Calculated properties

[PBEsol+D3(BJ)] C (1 1 1) surface in Fd-3m, no. 227, 6.2 Å thick hydrogen-passivated film: valence band maximum below the vacuum level = 3.70 eV